## the reaction NCCN* → 2 CN* on Ir(111)
harmonic transition-state theory on rev-vdW-DF2 results
remark: this method missed its lab check on barriers
log10 of the forward rate constant in s⁻¹ (200 °C): 4.8
log10 of the forward rate constant in s⁻¹ (300 °C): 6.2
log10 of the forward rate constant in s⁻¹ (400 °C): 7.1
log10 of the backward rate constant in s⁻¹ (300 °C, per site at unit coverages): 1.2

## *CH₃C + *O → *CH₂C + *OH on Mo(110)
harmonic transition-state theory on r²SCAN+rVV10//rev-vdW-DF2 results
remark: the same calculation in rev-vdW-DF2 missed its lab check on barriers
log10 of the forward rate constant in s⁻¹ (200 °C, per site at unit coverages): -3.8
log10 of the forward rate constant in s⁻¹ (300 °C, per site at unit coverages): -1.0
log10 of the forward rate constant in s⁻¹ (400 °C, per site at unit coverages): 1.0
log10 of the backward rate constant in s⁻¹ (300 °C, per site at unit coverages): 7.9

## elementary step *BN → *B + *N on the Al/Ir-terminated (110) surface of IrAl
harmonic transition-state theory on RPBE//rev-vdW-DF2 results
log10 of the forward rate constant in s⁻¹ (200 °C): -4.0
log10 of the forward rate constant in s⁻¹ (300 °C): -1.1
log10 of the forward rate constant in s⁻¹ (400 °C): 1.1
log10 of the backward rate constant in s⁻¹ (300 °C, per site at unit coverages): 4.9

## CH₂CN(ads) → CHCN(ads) + H(ads) on the Co(0001) surface
harmonic transition-state theory on RPBE//rev-vdW-DF2 results
log10 of the forward rate constant in s⁻¹ (200 °C): 4.0
log10 of the forward rate constant in s⁻¹ (300 °C): 5.6
log10 of the forward rate constant in s⁻¹ (400 °C): 6.7
log10 of the backward rate constant in s⁻¹ (300 °C, per site at unit coverages): 7.3

## CH₃C(N)NC(CH₂)CHO(ads) → CH₃C(N)NC(CH₂)CO(ads) + H(ads) on the Cu(111) surface
harmonic transition-state theory on optB88-vdW//rev-vdW-DF2 results
remark: the same calculation in rev-vdW-DF2 missed its lab check on barriers
log10 of the forward rate constant in s⁻¹ (200 °C): 3.1
log10 of the forward rate constant in s⁻¹ (300 °C): 5.0
log10 of the forward rate constant in s⁻¹ (400 °C): 6.2
log10 of the backward rate constant in s⁻¹ (300 °C, per site at unit coverages): 8.5

## the reaction CCCC* → CCC* + C* on Ru(0001)
harmonic transition-state theory on RPBE//rev-vdW-DF2 results
log10 of the forward rate constant in s⁻¹ (200 °C): 1.6
log10 of the forward rate constant in s⁻¹ (300 °C): 3.5
log10 of the forward rate constant in s⁻¹ (400 °C): 4.9
log10 of the backward rate constant in s⁻¹ (300 °C, per site at unit coverages): -1.7

## reaction between adsorbed Al(N(CH₃)₂)3 and adsorbed RuF₅ yielding Al(N(CH₃)₂)3F and RuF₄ adsorbates on aluminum-terminated RuAl(100)
harmonic transition-state theory on r²SCAN+rVV10//rev-vdW-DF2 results
remark: the same calculation in rev-vdW-DF2 missed its lab check on barriers; the saddle has no imaginary mode on a rigid slab; further bonds break past the saddle
log10 of the forward rate constant in s⁻¹ (200 °C, per site at unit coverages): 12.2
log10 of the forward rate constant in s⁻¹ (300 °C, per site at unit coverages): 12.3
log10 of the forward rate constant in s⁻¹ (400 °C, per site at unit coverages): 12.4
log10 of the backward rate constant in s⁻¹ (300 °C, per site at unit coverages): -5.2

## reaction CH* → C* + H* on Si-terminated HfSi(210) (axes b < c < a)
harmonic transition-state theory on rev-vdW-DF2 results
remark: this method missed its lab check on barriers
log10 of the forward rate constant in s⁻¹ (200 °C): -3.8
log10 of the forward rate constant in s⁻¹ (300 °C): -0.9
log10 of the forward rate constant in s⁻¹ (400 °C): 1.2

## elementary step CH₃OH* → CH₃O* + H* at the Co/Si-terminated (100) surface of CoSi
harmonic transition-state theory on optB88-vdW//rev-vdW-DF2 results
remark: the same calculation in rev-vdW-DF2 missed its lab check on barriers
log10 of the forward rate constant in s⁻¹ (200 °C): 5.9
log10 of the forward rate constant in s⁻¹ (300 °C): 7.0
log10 of the forward rate constant in s⁻¹ (400 °C): 7.9
log10 of the backward rate constant in s⁻¹ (300 °C, per site at unit coverages): 2.7
log10 of the reaction probability per collision from the gas (300 °C): -2.3

## C₂H₆* → C₂H₅* + H* on the Si-terminated C54-TiSi₂(111) surface
harmonic transition-state theory on optB88-vdW//rev-vdW-DF2 results
remark: the same calculation in rev-vdW-DF2 missed its lab check on barriers
log10 of the forward rate constant in s⁻¹ (200 °C): -3.2
log10 of the forward rate constant in s⁻¹ (300 °C): -0.8
log10 of the forward rate constant in s⁻¹ (400 °C): 0.9
log10 of the backward rate constant in s⁻¹ (300 °C, per site at unit coverages): 2.1
log10 of the reaction probability per collision from the gas (300 °C): -12.4

## reaction Al(CH3CH(CH2)CH3)2(hfac)* → Al(CH3CH(CH2)CH3)(hfac)* + CH3CH(CH2)CH3* on Al-terminated θ-CuAl2(001), hfac: hexafluoroacetylacetonate
harmonic transition-state theory on rev-vdW-DF2 results
remark: this method missed its lab check on barriers; further bonds break past the saddle
log10 of the forward rate constant in s⁻¹ (200 °C): 7.3
log10 of the forward rate constant in s⁻¹ (300 °C): 8.4
log10 of the forward rate constant in s⁻¹ (400 °C): 9.1
log10 of the backward rate constant in s⁻¹ (300 °C, per site at unit coverages): 4.0
log10 of the reaction probability per collision from the gas (300 °C): 0.0

## reaction HCl* → Cl* + H* on Ni/Si-terminated NiSi(111) precovered with 2.6 Si per nm², 1.16 nm² cell
harmonic transition-state theory on RPBE//rev-vdW-DF2 results
log10 of the forward rate constant in s⁻¹ (200 °C): 9.7
log10 of the forward rate constant in s⁻¹ (300 °C): 10.0
log10 of the forward rate constant in s⁻¹ (400 °C): 10.3
log10 of the backward rate constant in s⁻¹ (300 °C, per site at unit coverages): 0.1
log10 of the reaction probability per collision from the gas (300 °C): -4.4

## SiH₂OCH(CH₂N(CH₃)₂)(CH₃)* → dmap* + SiH₂* on Ni-terminated δ-Ni₂Si(100) (b < a < c), dmap: 1-dimethylamino-2-propoxide
harmonic transition-state theory on optB88-vdW//rev-vdW-DF2 results
remark: the same calculation in rev-vdW-DF2 missed its lab check on barriers; a much lower path may exist
log10 of the forward rate constant in s⁻¹ (200 °C): 0.3
log10 of the forward rate constant in s⁻¹ (300 °C): 2.5
log10 of the forward rate constant in s⁻¹ (400 °C): 4.0
log10 of the backward rate constant in s⁻¹ (300 °C, per site at unit coverages): 6.9

## elementary step AlClI₃* → AlClI₂* + I* at the Al/Ni-terminated (110) surface of NiAl
harmonic transition-state theory on RPBE//rev-vdW-DF2 results
remark: an adsorbate has partly split; the saddle has no imaginary mode on a rigid slab
log10 of the forward rate constant in s⁻¹ (200 °C): 12.3
log10 of the forward rate constant in s⁻¹ (300 °C): 12.3
log10 of the forward rate constant in s⁻¹ (400 °C): 12.3

## reaction Rh(cod)(Cp)* → Rh(cyclo[CH2CH2CHCHCH2CHCHCH])(Cp)* + H* on Rh(111), cod: 1,5-cyclooctadiene
harmonic transition-state theory on rev-vdW-DF2 results
remark: this method missed its lab check on barriers
log10 of the forward rate constant in s⁻¹ (200 °C): 5.7
log10 of the forward rate constant in s⁻¹ (300 °C): 7.0
log10 of the forward rate constant in s⁻¹ (400 °C): 8.0
log10 of the reaction probability per collision from the gas (300 °C): 0.0

## the reaction SiIOCH3* → CH3O* + SiI* on Si-terminated NbSi2(10-12)
harmonic transition-state theory on r²SCAN+rVV10//rev-vdW-DF2 results
remark: the same calculation in rev-vdW-DF2 missed its lab check on barriers; the surface itself rearranges; the barrier may be too low, as DFT didn't follow the whole path
log10 of the forward rate constant in s⁻¹ (200 °C): 12.3
log10 of the forward rate constant in s⁻¹ (300 °C): 12.4
log10 of the forward rate constant in s⁻¹ (400 °C): 12.5

## the reaction CH3CHCHC(CH3)O* → CH3CCHC(CH3)O* + H* on Al/Rh-terminated RhAl(110)
harmonic transition-state theory on r²SCAN+rVV10//rev-vdW-DF2 results
remark: the same calculation in rev-vdW-DF2 missed its lab check on barriers
log10 of the forward rate constant in s⁻¹ (200 °C): 6.5
log10 of the forward rate constant in s⁻¹ (300 °C): 7.7
log10 of the forward rate constant in s⁻¹ (400 °C): 8.6
log10 of the backward rate constant in s⁻¹ (300 °C, per site at unit coverages): 7.6
log10 of the reaction probability per collision from the gas (300 °C): 0.0

## SiCl₃I* -> SiCl₂I* + Cl* on PtSi(011) with Si termination, in the b < a < c setting
harmonic transition-state theory on rev-vdW-DF2 results
remark: this method missed its lab check on barriers; further bonds break past the saddle
log10 of the forward rate constant in s⁻¹ (200 °C): 9.2
log10 of the forward rate constant in s⁻¹ (300 °C): 9.9
log10 of the forward rate constant in s⁻¹ (400 °C): 10.4
log10 of the backward rate constant in s⁻¹ (300 °C, per site at unit coverages): -3.6
log10 of the reaction probability per collision from the gas (300 °C): -3.1

## reaction Al(Me-amd)(CH3)* → Al(Me-amd)* + CH3* on Ni(111), Me-amd: N,N'-dimethylacetamidinate
harmonic transition-state theory on rev-vdW-DF2 results
remark: this method missed its lab check on barriers
log10 of the forward rate constant in s⁻¹ (200 °C): 10.6
log10 of the forward rate constant in s⁻¹ (300 °C): 11.4
log10 of the forward rate constant in s⁻¹ (400 °C): 11.9
log10 of the backward rate constant in s⁻¹ (300 °C, per site at unit coverages): 8.8

## the reaction MoBr* + H* → Mo* + HBr* on Mo/N-terminated β-Mo2N(001)
harmonic transition-state theory on optB88-vdW//rev-vdW-DF2 results
remark: the same calculation in rev-vdW-DF2 missed its lab check on barriers; the program warned about an electronic state; probably too high; no saddle, and the path may rise further
log10 of the forward rate constant in s⁻¹ (200 °C, per site at unit coverages): -13.1
log10 of the forward rate constant in s⁻¹ (300 °C, per site at unit coverages): -8.3
log10 of the forward rate constant in s⁻¹ (400 °C, per site at unit coverages): -4.9
log10 of the backward rate constant in s⁻¹ (300 °C, per site at unit coverages): 11.8

## the reaction Ti(CH3CH(CH3)O)3(NH)* + H* → Ti(CH3CH(CH3)O)2(NH)* + CH3CH(CH3)OH* on N/Ti-terminated TiN(100)
harmonic transition-state theory on RPBE//rev-vdW-DF2 results
remark: the saddle is only one stage's, and another may be higher; DFT didn't follow the whole path
log10 of the forward rate constant in s⁻¹ (200 °C, per site at unit coverages): 1.7
log10 of the forward rate constant in s⁻¹ (300 °C, per site at unit coverages): 3.7
log10 of the forward rate constant in s⁻¹ (400 °C, per site at unit coverages): 5.2
log10 of the backward rate constant in s⁻¹ (300 °C, per site at unit coverages): 7.6

## dissociation of adsorbed NH₂ into adsorbed NH and an adsorbed H atom on Al-terminated γ-TiAl(110)
harmonic transition-state theory on RPBE//rev-vdW-DF2 results
log10 of the forward rate constant in s⁻¹ (200 °C): 2.9
log10 of the forward rate constant in s⁻¹ (300 °C): 4.7
log10 of the forward rate constant in s⁻¹ (400 °C): 5.9
log10 of the backward rate constant in s⁻¹ (300 °C, per site at unit coverages): 0.8

## H atom transfer from adsorbed CH₃NH to the Si-terminated CoSi₂(111) surface, leaving CH₂NH*
harmonic transition-state theory on RPBE//rev-vdW-DF2 results
log10 of the forward rate constant in s⁻¹ (200 °C): -0.3
log10 of the forward rate constant in s⁻¹ (300 °C): 2.0
log10 of the forward rate constant in s⁻¹ (400 °C): 3.7
log10 of the backward rate constant in s⁻¹ (300 °C, per site at unit coverages): 6.1

## step Co(CH₃NC(CH₃)NCH₂)* → Co* + CH₃NC(CH₃)NCH₂* on the Al/Co-terminated CoAl(110) surface
harmonic transition-state theory on r²SCAN+rVV10//rev-vdW-DF2 results
remark: the same calculation in rev-vdW-DF2 missed its lab check on barriers; the energy of spin polarization is rev-vdW-DF2's; the program warned about an electronic state; may be too high, as its change with spin is borrowed; the slab's lower magnetic state isn't used
log10 of the forward rate constant in s⁻¹ (200 °C): 1.5
log10 of the forward rate constant in s⁻¹ (300 °C): 3.5
log10 of the forward rate constant in s⁻¹ (400 °C): 4.8
log10 of the backward rate constant in s⁻¹ (300 °C, per site at unit coverages): 7.0